According to DFT (r2SCAN), CsAuF4 (space group #71) has a clamped-ion dielectric permittivity ε(∞) of 2.51, an ionic dielectric constant of 2.70, an index of refraction (n) of 1.58, a refractive index anisotropy (Δn) of 0.169, a below-gap reflectance of 0.051 and an electronic polarizability of 9.05 Å³ per formula unit. At the hybrid DFT (HSE06) level, BaCa3Si10O6N12 (space group #1) shows a clamped-ion dielectric permittivity ε(∞) of 3.56, an index of refraction (n) of 1.89, a refractive index anisotropy (Δn) of 0.047, a below-gap reflectance of 0.094 and an electronic polarizability of 42.4 Å³ per formula unit. At the DFT (r2SCAN) level, Ho2Te4O11 (space group C2/c) shows a clamped-ion dielectric permittivity ε(∞) of 4.42, an ionic dielectric constant of 17.9, an index of refraction (n) of 2.10, a refractive index anisotropy (Δn) of 0.285, a below-gap reflectance of 0.126 and an electronic polarizability of 31.0 Å³ per formula unit. According to hybrid DFT (HSE06), soluble anhydrite (CaSO4) (space group #180) has a clamped-ion dielectric permittivity ε(∞) of 2.28, an index of refraction (n) of 1.51, a refractive index anisotropy (Δn) of 0.061, a below-gap reflectance of 0.041 and an electronic polarizability of 6.31 Å³ per formula unit. When it is measured, the refractive index is 1.505 (soluble anhydrite). When CaSO4 (anhydrite, Cmcm) is measured, the electronic permittivity is 2.5 (polycrystal, optical frequencies) and the size of the birefringence is 0.044 (at 589 nm). According to DFT (r2SCAN), ZnP2O6 (space group Cc) has a clamped-ion dielectric permittivity ε(∞) of 2.48, an ionic dielectric constant of 3.76, an index of refraction (n) of 1.58, a refractive index anisotropy (Δn) of 0.008, a below-gap reflectance of 0.050 and an electronic polarizability of 9.41 Å³ per formula unit. Experiment gives ZnP2O6 (amorphous) a refractive index of 1.526 (at 546.1 nm). According to r2SCAN and r2SCAN+rVV10, LiBaAs (space group #187) has a clamped-ion dielectric permittivity ε(∞) of 8.09, an ionic dielectric constant of 11.4, an index of refraction (n) of 2.84, a refractive index anisotropy (Δn) of 0.403, a below-gap reflectance of 0.230 and an electronic polarizability of 13.5 Å³ per formula unit. At the DFT (r2SCAN) level, PbPtF6 (space group #166) (remark: has imaginary modes) shows a clamped-ion dielectric permittivity ε(∞) of 3.32, an index of refraction (n) of 1.82, a refractive index anisotropy (Δn) of 0.115, a below-gap reflectance of 0.085, an electronic polarizability of 11.3 Å³ per formula unit and a largest ωLO among the polar modes of 609 cm-1. At the DFT (r2SCAN) level, RhSbSe (space group #198) shows a clamped-ion dielectric permittivity ε(∞) of 19.7, an ionic dielectric constant of 5.28, an index of refraction (n) of 4.44, a refractive index anisotropy (Δn) of 0.000, a below-gap reflectance of 0.399 and an electronic polarizability of 12.4 Å³ per formula unit. At the hybrid DFT (HSE06) level, tetragonal LiNH2 shows a clamped-ion dielectric permittivity ε(∞) of 2.53, an index of refraction (n) of 1.59, a refractive index anisotropy (Δn) of 0.010, a below-gap reflectance of 0.052 and an electronic polarizability of 2.53 Å³ per formula unit. According to hybrid DFT (HSE06), GaZrSbO6 (space group #102) has a clamped-ion dielectric permittivity ε(∞) of 4.04, an index of refraction (n) of 2.01, a refractive index anisotropy (Δn) of 0.111, a below-gap reflectance of 0.113 and an electronic polarizability of 12.4 Å³ per formula unit. According to r2SCAN+U and HSE06, MnZrTaO6 (space group #102) (remark: has imaginary modes) has a clamped-ion dielectric permittivity ε(∞) of 4.83, an index of refraction (n) of 2.20, a refractive index anisotropy (Δn) of 0.238, a below-gap reflectance of 0.140, an electronic polarizability of 14.2 Å³ per formula unit and a largest ωLO among the polar modes of 795 cm-1. According to DFT (r2SCAN), podlesnoite (BaCa2(CO3)2F2) has a clamped-ion dielectric permittivity ε(∞) of 2.57, an ionic dielectric constant of 5.44, an index of refraction (n) of 1.60, a refractive index anisotropy (Δn) of 0.114, a below-gap reflectance of 0.054 and an electronic polarizability of 14.1 Å³ per formula unit. When it is measured, the refractive index is 1.614 (podlesnoite, at 589 nm, greatest principal value).